PBE gives TiNbC2 in R-3m a volume of 10.7 Å³/atom. r2SCAN predicts that cesium tantalum telluride (Cs₃Ta₂Te₆) in #8 has a volume of 43.8 Å³/atom. r2SCAN+rVV10 gives sodium thallium gallium fluoride (NaTl₂GaF₆) in #225 a volume of 14.5 Å³/atom. r2SCAN+D4 gives Ti₄Nb₂Te₆Se₃ in #8 a volume of 24.1 Å³/atom. r2SCAN gives Li2MgVH6 in R3 a volume of 8.9 Å³/atom. r2SCAN gives tantalum iron silicide (Ta₂FeSi₂) in #71 a volume of 14.1 Å³/atom. r2SCAN predicts that the Y-Ir-Ga compound Y₅Ir₆Ga₆ in #229 (nonmagnetic calculation) has a volume of 18.8 Å³/atom. PBE predicts that LaNdAsTe in #11 has a volume of 30.8 Å³/atom. r2SCAN+U+rVV10 predicts that Cs2CoO3 in Cmcm has a volume of 21.8 Å³/atom. r2SCAN gives GdNi3IrB in Cmm2 a volume of 13.2 Å³/atom. PBE predicts that NaBaSbO₃ in #173 has a volume of 20.5 Å³/atom. r2SCAN+rVV10 gives cesium chromium triiodide in #60 a volume of 38.8 Å³/atom.